We ran r²SCAN+rVV10 on Ti3SiC2(0001) deposited on SrTiO3(100) and found that its shortest distance across is 2.06 Å and its interface dipole is 0.846 eV.

When AlOCl on CdI2 is calculated with HSE06 with r²SCAN's spin-orbit shift, the calculated lower sheet's gap is 3.12 eV and the calculated upper sheet's gap is 7.51 eV.